Calculated properties

1. Hf0.75Zr0.25O2:Ge (6.25 cat%) in the monoclinic P21/c phase, unstressed, disorder represented by a single Hf23Zr7Ge2O64 quasirandom cell: r²SCAN ε_r^S (static, mean) 18.6, lowest principal clamped static permittivity ε^S 15.8, intermediate principal static dielectric constant at constant strain 19.0, largest eigenvalue of the static dielectric tensor at fixed strain 21.0
2. perovskite BaZrO3 with 1 N for O and 1 F for O in 8 formula units, lowest arrangement found, stress-free, space group Pmm2, pseudocubic axes a ≤ b ≤ c, single domain at 0 K and fixed strain: DFT-LDA (remark: the same calculation in r2SCAN+rVV10 missed its lab check; its symmetry isn't settled) ⟨ε_s⟩ 45.3, static k-value in the a direction 45.4, static dielectric constant along b 42.1, zero-frequency relative permittivity for E ∥ c 48.4